Simulation summary

Crystal, Space group, Theory, Remark, Result
ordered AlTa0.5Nb0.5O4, Cm, PBEsol, -, avg. distance from Ta to its 5 NNs 1.949 Å; avg. distance from Nb to its 5 NNs 1.938 Å
KLi4TaO5, P-1, LDA, doubtful, avg. distance from Ta to its 5 NNs 1.947 Å
V2TaNbO8, Pmm2, PBEsol, -, avg. distance from Ta to its 5 NNs 1.949 Å
tantalum(V) oxide, Cm, r²SCAN, -, avg. distance from Ta to its 5 NNs 1.980 Å